Simulation summary

BaLaFeNbO6 (I-4)
functional: r2SCAN
mean density of states in a window of roughly ±0.2 eV centred on E$_F$: 0.330 states/eV per atom
spin polarization ratio near the Fermi energy: -100 %
largest local spin magnetic moment μ$_{spin}$: 3.754 Bohr magnetons

NaCl-type CdTe, +0.75% (111) biaxial strain
functional: r2SCAN
mean density of states in a window of roughly ±0.2 eV centred on E$_F$: 0.413 states/eV per atom
Fermi-surface average of v$_F$: 5.008 10⁵ m/s
total energy per atom referenced to zero strain: 0.552 meV atom⁻¹
average in-plane stress (tensile positive): 0.586 GPa

tetragonal intermetallic ScTa$_2$In$_4$ (I4/mmm)
functional: HISS+SOC
mean density of states in a window of roughly ±0.2 eV centred on E$_F$: 0.314 states/eV per atom

L1₁-ordered PtCu, +1.6% (10-10) biaxial strain
functional: PBEsol
mean density of states in a window of roughly ±0.2 eV centred on E$_F$: 0.423 states/eV per atom
Fermi-surface average of v$_F$: 7.463 10⁵ m/s
total energy per atom referenced to zero strain: 7.471 meV atom⁻¹
average in-plane stress (tensile positive): 5.620 GPa

tetragonal intermetallic NbVRu$_4$Zn$_2$ (P4/mmm)
functional: PBEsol
mean density of states in a window of roughly ±0.2 eV centred on E$_F$: 0.635 states/eV per atom

Mn2NiSn (P4/mmm)
functional: HSE06
mean density of states in a window of roughly ±0.2 eV centred on E$_F$: 0.318 states/eV per atom
spin polarization ratio near the Fermi energy: -17.52 %
largest local spin magnetic moment μ$_{spin}$: 4.382 Bohr magnetons

AgCu2I4 (P-42m), at 1 GPa
functional: r²SCAN+rVV10
mean density of states in a window of roughly ±0.2 eV centred on E$_F$: 0.729 states/eV per atom

La2Fe2CoPtB4 (C222), +1.5% uniaxial strain along [001]
functional: r²SCAN+SOC
mean density of states in a window of roughly ±0.2 eV centred on E$_F$: 0.442 states/eV per atom